Calculated properties

Crystal & Case & Functional & Remark & Thermochemical threshold energy at 0 K [eV] \\
\hline
gas-phase dissociative ionization e⁻ + Te(NMe2)(OH) → Te(OH)⁺ + NMe2 + 2 e⁻ & - & r2SCAN-D4//ωB97X-D3(BJ) & not checked against measurements & 10.31 \\
gas-phase dissociative ionization e⁻ + Ru(chd)(CO)2 → Ru(chd)(CO) + CO⁺ + 2 e⁻ & chd: 1,3-cyclohexadiene & B2GP-PLYP-D3(BJ)//ωB97X-D3(BJ) & not checked against measurements & 16.06 \\
the gas-phase dissociative electron attachment e⁻ + HfCp2Br2 → HfCpBr2 + Cp⁻ & - & ωB97M-V//ωB97X-D3(BJ) & not checked against measurements & 2.24 \\
gas-phase dissociative electron attachment e⁻ + BMe(NH2)2 → BMe(NH2) + NH2⁻ & - & CCSD(T)//ωB97X-D3(BJ) & not checked against measurements & 4.70 \\